First-principles data

DFT-r2SCAN gives the lutetium nickel gallium germanide Lu2Ni2GaGe3 (space group No. 38) a net moment of 0.0 μB per atom.